DFT results

formula; symmetry; system; functional; result
InPbS; R-3m; at 3 GPa; r2SCAN; density of states within about 0.2 eV of the Fermi level 0.500 states/eV per atom
PtNiTe₂; R3m; -; optB88-vdW; "density of states within about 0.2 eV of the Fermi level 0.543 states/eV per atom; mean Fermi velocity 6.466 10⁵ m/s"
LaMnZn₂; P4/mmm; -; r2SCAN; "density of states within about 0.2 eV of the Fermi level 0.670 states/eV per atom; mean Fermi velocity 4.308 10⁵ m/s; spin polarisation near the Fermi level -3.42 %; largest spin moment on one atom 3.792 μB"
NiZnInSb; P3m1; +1% biaxial strain in the (0001) plane; WC; "density of states within about 0.2 eV of the Fermi level 0.400 states/eV per atom; mean Fermi velocity 7.591 10⁵ m/s"
CdI2-type PtSe₂; -; -4.5% equibiaxial strain in (0001), other strain components zero; LDA+SOC; density of states within about 0.2 eV of the Fermi level 0.277 states/eV per atom
MoCrTe₆; Fm-3m; -; LDA; "density of states within about 0.2 eV of the Fermi level 1.377 states/eV per atom; spin polarisation near the Fermi level 25.07 %; largest spin moment on one atom 2.501 μB"
NbWTe₄; -; nanosheet; LDA; density of states within about 0.2 eV of the Fermi level 0.722 states/eV per atom
VTaSe₄; P-6m2; +0.8% equibiaxial strain in (0001); PBE+rVV10L; "density of states within about 0.2 eV of the Fermi level 0.646 states/eV per atom; spin polarisation near the Fermi level -25.11 %; largest spin moment on one atom 0.874 μB"
PtPdGeSi; Pmn2₁; -; LDA; density of states within about 0.2 eV of the Fermi level 0.227 states/eV per atom
Sr₂FeCuO₆; Fm-3m; -; PBEsol; "density of states within about 0.2 eV of the Fermi level 0.428 states/eV per atom; spin polarisation near the Fermi level -36.45 %; largest spin moment on one atom 2.307 μB"
GeSi3C3Sn; P3m1; +0.5% uniaxial strain along [1-100]; PBEsol; density of states within about 0.2 eV of the Fermi level 0.167 states/eV per atom
SrCaAl2O6; P4/mmm; -1.5% uniaxial strain along [001]; LDA; density of states within about 0.2 eV of the Fermi level 0.641 states/eV per atom